First-principles data

1. Cs3KAg2Sb2 [Pm, no. 6]: DFT (PBEsol) formation energy -0.4 eV/atom